Calculated properties

| crystal | system | functional | remark | result |
|---|---|---|---|---|
| layer of Al adatoms on the Al-terminated (100) surface of RuAl | cell cross-section 1.07 nm^2 | optB88-vdW//rev-vdW-DF2 | not checked against measurements; at best metastable in rev-vdW-DF2 | mean formation energy per adsorbate at 14.9 per nm², against Al(s) 0.02 eV; mean formation energy per adsorbate at 16.7 per nm², against Al(s) 0.06 eV |
| an adlayer of atomic Rh on Si-terminated MnP-type RhSi(011) (axes b < a < c) | 1.58 nm² cell | RPBE//rev-vdW-DF2 | not checked against measurements; the surface itself rearranges | mean formation energy per adsorbate at 12.6 per nm², against Rh(s) 0.19 eV; mean formation energy per adsorbate at 17.7 per nm², against Rh(s) 0.22 eV; mean formation energy per adsorbate at 20.2 per nm², against Rh(s) 0.24 eV |